{"compound": "AlPt", "space_group": "P4/mmm", "method": "HISS", "softest optical mode frequency at q = 0 (negative if unstable) [cm-1]": 217.4}
{"compound": "HfTi5C3", "space_group": "P31m", "method": "HSE", "E_form [eV/atom]": -0.73}
{"compound": "triclinic CdHgIn2F10", "space_group": "P-1", "system": "lattice fixed to that of ZnHgIn2F10", "method": "GGA-PBEsol", "remark": "without LO-TO splitting", "highest phonon wavenumber at q = 0 (without LO–TO splitting) [cm-1]": 558}
{"compound": "NaAlS2", "space_group": "R-3m", "method": "GGA-PBEsol", "average volume per atom [A^3/atom]": 17.7}